Q: What does r2SCAN+SOC give for a substitutional Li impurity at the Zn site (next to 4 Ca and 4 La) in tetragonal CaLa2Zn3 (P4/mmm) (1 in every 12 substituted)?
A: The density of states within about 0.4 eV of the Fermi energy is 0.774 states/eV per atom.

Q: What does PBEsol give for a substitutional Cd impurity at the Al site in B2 PdAl (1 in every 16 substituted)?
A: The density of states within about 0.4 eV of the Fermi energy is 0.329 states/eV per atom.

Task: estimate the optB88-vdW result for β-NbPt3.
Answer: density of states within about 0.4 eV of the Fermi energy 0.537 states/eV per atom

Task: estimate the PBEsol result for a neutral Ni monovacancy (site 1 of 4) in rhombohedral Ca3Ni8In (R3m) (36-atom simulation cell).
Answer: density of states within about 0.4 eV of the Fermi energy 0.902 states/eV per atom

Task: estimate the r2SCAN+D3(BJ) result for neutral antisite In on the Ba sublattice in tetragonal BaInP (P4/nmm) (24-atom simulation cell) (remark: doubtful: the average over energy may be far from the value at the Fermi level itself, and can even change the other way).
Answer: density of states within about 0.4 eV of the Fermi energy 0.264 states/eV per atom

Q: What does r2SCAN give for Cd substituting for Pd (next to 4 Cr and 8 Pd) in VCrPd6 (P4/mmm) (1 in 24)?
A: The density of states within about 0.4 eV of the Fermi energy is 0.963 states/eV per atom, the spin polarization near the Fermi level is 56.00 %, the total spin moment per cell is 18.33 μB and the maximum atom-resolved spin moment is 3.560 μB.

Q: What does HSE06 give for a substitutional Si impurity at the Al site in antiperovskite Co3AlC (12.5% Si doping)?
A: The density of states within about 0.4 eV of the Fermi energy is 0.319 states/eV per atom.

Task: estimate the PBEsol result for a substitutional N impurity at the O site in quadruple perovskite LaCr4Cu3O12 (1 in every 24 substituted).
Answer: density of states within about 0.4 eV of the Fermi energy 0.441 states/eV per atom, spin polarization near the Fermi level 58.37 %, total spin moment per cell 11.15 μB and maximum atom-resolved spin moment 1.748 μB

Q: What does SG4 give for a substitutional Cd impurity at the Bi site in cubic MgCu4Bi (F-43m) (1 in every 4 substituted)?
A: The density of states within about 0.4 eV of the Fermi energy is 0.239 states/eV per atom.

Q: What does r2SCAN+rVV10 give for a neutral Al monovacancy (next to 6 Al, 3 W and 3 Zr) in trigonal Zr3W3Al2C4 (P3m1) (48-atom simulation cell)?
A: The density of states within about 0.4 eV of the Fermi energy is 0.471 states/eV per atom.

Task: estimate the PBEsol result for neutral antisite N on the C sublattice in monoclinic Ta4CN (C2/m) (36-atom simulation cell).
Answer: density of states within about 0.4 eV of the Fermi energy 0.376 states/eV per atom

Task: estimate the BLYP result for a neutral O vacancy (site 2 of 4) in Sr3NbTi2O9 (Cmmm) (30-atom cell).
Answer: density of states within about 0.4 eV of the Fermi energy 0.299 states/eV per atom

Q: What does SCAN+rVV10 give for UWC2 (Pnma)?
A: The density of states within about 0.4 eV of the Fermi energy is 0.914 states/eV per atom.

Q: What does PBEsol give for tetragonal TiNiAl5 (P4/mmm)?
A: The density of states within about 0.4 eV of the Fermi energy is 0.483 states/eV per atom.

Q: What does WC give for Au substituting for Cu (site 2 of 2) in YbCu2 (P63/mmc) (12.5% Au) (remark: doubtful: the average over energy may be far from the value at the Fermi level itself, and can even change the other way)?
A: The density of states within about 0.4 eV of the Fermi energy is 3.079 states/eV per atom.

Task: estimate the MS-PBEl result for hexagonal YbAgBi (P63mc) (remark: doubtful).
Answer: density of states within about 0.4 eV of the Fermi energy 0.111 states/eV per atom

Q: What does optB88-vdW give for orthorhombic HfTiTa2Si2 (Fmm2)?
A: The density of states within about 0.4 eV of the Fermi energy is 0.555 states/eV per atom.

Task: estimate the PBEsol result for monoclinic Ta6Nb5 (C2/m).
Answer: density of states within about 0.4 eV of the Fermi energy 1.342 states/eV per atom, GH 55.17 GPa, Young's modulus (Voigt–Reuss–Hill average) 151.3 GPa, Voigt-Reuss-Hill Poisson ratio ν_VRH 0.371, polycrystalline longitudinal sound velocity 4.503 km s⁻¹ and polycrystalline transverse sound velocity 2.038 km s⁻¹

Task: estimate the r2SCAN result for monoclinic Fe4Pt4Pd2Mn5Ni (P2/m) (remark: not the ground state; doubtful: it relaxed to a cell whose proportions differ from the given one's by over 8%).
Answer: density of states within about 0.4 eV of the Fermi energy 0.556 states/eV per atom, spin polarization near the Fermi level -55.14 %, maximum atom-resolved spin moment 4.019 μB and mixing energy relative to Fe2Pt2PdNi3 and Fe2Pt2PdMn3 in the C2/m structure -36.24 meV/atom

Q: What does PBEsol give for a neutral interstitial C atom in tetragonal HfRuGa5 (P4/mmm) (28-atom simulation cell)?
A: The density of states within about 0.4 eV of the Fermi energy is 0.359 states/eV per atom.

Q: What does r2SCAN give for a substitutional Se impurity at the Te site (site 1 of 3) in trigonal Hf2TiTe6 (P-3m1) (1 in every 24 substituted)?
A: The density of states within about 0.4 eV of the Fermi energy is 0.300 states/eV per atom.

Q: What does r2SCAN-L give for a neutral Mo monovacancy (next to 3 S and 3 Se) in trigonal TaMoS3Se (P3m1) (36-atom simulation cell)?
A: The density of states within about 0.4 eV of the Fermi energy is 0.520 states/eV per atom.

Task: estimate the r2SCAN+rVV10 result for a substitutional Sc impurity at the Ti site in rhombohedral TiTaCo3Cu (R3m) (1 in every 4 substituted).
Answer: density of states within about 0.4 eV of the Fermi energy 1.214 states/eV per atom

Task: estimate the BEEF-vdW result for a substitutional Mg impurity at the Zr site in tetragonal ZrS (P4/nmm) (12.5% Mg doping).
Answer: density of states within about 0.4 eV of the Fermi energy 0.548 states/eV per atom